DFT results

SevenNet-0 (machine-learned potential) predicts that a neutral vacant La site (Vac_La) (site 2 of 2) in La3GeSe2 in #71 (30-atom supercell, referenced to the pure elements) has a defect formation enthalpy ΔHf of 3.01 eV.